Simulation summary

Compound; Symmetry; System; Functional; Result
Ti6C2N; P42/mnm, No. 136; (001) slab, 9.2 Å thin film; r2SCAN; "mean distance to the nearest neighbour 2.047 Å; distance between the film's outermost nuclei 7.617 Å; shortest distance between two atoms 1.959 Å"
stannous sulfide; P4/nmm, No. 129; (001) slab, 11.5 Å thin film; PBEsol; "mean distance to the nearest neighbour 2.577 Å; distance between the film's outermost nuclei 8.834 Å; shortest distance between two atoms 2.575 Å"
dibarium silicide; Pnma, No. 62; (010) slab, 7.9 Å thin film; r2SCAN; "mean distance to the nearest neighbour 3.204 Å; distance between the film's outermost nuclei 7.062 Å; shortest distance between two atoms 3.143 Å"
Mg5Sb; Cmmm, No. 65; (100) slab, 4.4 Å thin film; r2SCAN; "mean distance to the nearest neighbour 3.102 Å; distance between the film's outermost nuclei 2.934 Å; shortest distance between two atoms 3.091 Å"
thallium monofluoride; Pmmn, No. 59; (010) slab, 4.4 Å thin film; HSE06; "mean distance to the nearest neighbour 2.401 Å; distance between the film's outermost nuclei 2.918 Å; shortest distance between two atoms 2.401 Å"
NbSiSe; P4/nmm, No. 129; two-dimensional crystal, 1-layer slab; r2SCAN+D3(BJ); "mean distance to the nearest neighbour 2.584 Å; height between the outermost atoms 6.455 Å; lattice constant a 3.416 Å"
BaZnBiSb; I4/mmm; (100) surface, 6.8 Å film; PBEsol; "mean distance to the nearest neighbour 2.983 Å; distance between the film's outermost nuclei 4.850 Å; shortest distance between two atoms 2.628 Å"
ScPd5Zn4; P4/mmm; (101) surface, 9.3 Å film; r2SCAN; "mean distance to the nearest neighbour 2.581 Å; distance between the film's outermost nuclei 8.603 Å; shortest distance between two atoms 2.501 Å"
Au3Sn2Sb; C2/c, No. 15; (010) slab, 8.5 Å thin film; r2SCAN; "mean distance to the nearest neighbour 2.687 Å; distance between the film's outermost nuclei 6.556 Å; shortest distance between two atoms 2.624 Å"
TiMoSi4; C2/m, No. 12; (001) slab, 7.1 Å thin film; r2SCAN; "mean distance to the nearest neighbour 2.449 Å; distance between the film's outermost nuclei 5.570 Å; shortest distance between two atoms 2.391 Å"
TiIrGe; Pnma, No. 62; (010) slab, 3.9 Å thin film; r2SCAN; "mean distance to the nearest neighbour 2.465 Å; distance between the film's outermost nuclei 3.071 Å; shortest distance between two atoms 2.423 Å"
Sc2O; -; (101) thin film, approximately 12 Å thick, with Lu on the outermost Sc sites; PBEsol; "mean distance to the nearest neighbour 2.174 Å; height between the outermost atoms 11.02 Å; distance from a replaced site to the nearest atom of the rest of the film 2.161 Å"
Zr2ZnN; R-3m, No. 166; (11-20) slab, 6.5 Å thin film; r2SCAN; "mean distance to the nearest neighbour 2.309 Å; distance between the film's outermost nuclei 4.868 Å; shortest distance between two atoms 2.079 Å"
Pb5S2I6; C2/m, No. 12; two-dimensional crystal, 2 layers thick; r2SCAN+rVV10; "mean distance to the nearest neighbour 2.992 Å; height between the outermost atoms 13.44 Å; mean spacing of the layers 6.708 Å"
Nb3AsP2; Fdd2, No. 43; (100) slab, 5.9 Å thin film; PBEsol; "mean distance to the nearest neighbour 2.477 Å; distance between the film's outermost nuclei 5.052 Å; shortest distance between two atoms 2.355 Å"
Ho2SbO2; I4/mmm; (100) surface, 3.8 Å film; PBEsol; "mean distance to the nearest neighbour 2.332 Å; distance between the film's outermost nuclei 3.285 Å; shortest distance between two atoms 2.117 Å"